DFT results

compound, method, remark, electron Schottky barrier [eV], hole Schottky barrier [eV]
SrO(100) with a VH2(111) overlayer, r2SCAN+rVV10 with HSE06 band edges, this method failed a lab check: a barrier's change between two metals on one substrate, 1.62, 3.15